First-principles data

compound	space group	functional	position of the lowest unoccupied 4f level (r2SCAN+U) [eV]	energy position of the topmost occupied 4f state from r²SCAN+U [eV]
EuCu2Ge2	I4/mmm, no. 139	r2SCAN+U, with Eu²⁺ and U = 5 eV	9.2	-1.1
Eu2H3Cl	P-3m1, no. 164	r2SCAN+U, with Eu²⁺ and U = 5 eV	8.4	-2.0
CaEu4F10	Immm, no. 71	r2SCAN+U, with Eu²⁺ and U = 5 eV	15.4	4.7
NaEuBO3	C2/m, no. 12	r2SCAN+U, with Eu²⁺ and U = 5 eV	12.4	1.8
europium diselenide (EuSe2)	I4/mcm, no. 140	r2SCAN+U, with Eu²⁺ and U = 5 eV	8.9	-1.3
EuHfO3	Pm-3m, no. 221	r2SCAN+U, with Eu²⁺ and U = 5 eV	12.2	1.3
CaEuZr2O6	Pmn2_1, no. 31	r2SCAN+U, with Eu²⁺ and U = 5 eV	13.2	2.5
EuICl	P4/nmm, no. 129	r2SCAN+U, with Eu²⁺ and U = 5 eV	11.0	0.5
Eu(OH)2	P-3m1, no. 164	r2SCAN+U, with Eu²⁺ and U = 5 eV	13.5	2.9
EuSi2O2N2	Cmc2_1, no. 36	r2SCAN+U, with Eu²⁺ and U = 5 eV	11.8	1.2
CaEu4Br4F6	I4mm	r2SCAN+U, with Eu²⁺ and U = 5 eV	12.4	2.3
Eu8Cl15F	Pm	r2SCAN+U, with Eu²⁺ and U = 5 eV	12.1	1.8